crystal, case, functional, remark, "O K-edge XANES peak height (absolute cross section, peak 1 of 2) [Mb]", oxygen K-edge photoabsorption cross section at peak 2 of 2 [Mb]
a-InGaZnO4 (cooling rate 270 K/ps), "O atom (of a hydroxyl; neighbours Zn at 1.98 Å (which has 4 O), Zn at 1.99 Å (5 O), In at 2.13 Å (5 O); H at 1.030 Å; 1.03 Å from the defect) at interstitial H (charge +1; as a hydroxyl; nearest metals Zn at 2.4 Å, Zn at 2.5 Å, Zn at 2.6 Å, Ga at 2.6 Å and In at 2.6 Å), smeared by 1 eV, energy axis anchored to the peak position measured for ZnO", LAK with a full core hole on r²SCAN geometries, not checked against measurements; a learned potential made the glass, 1.45, 0.34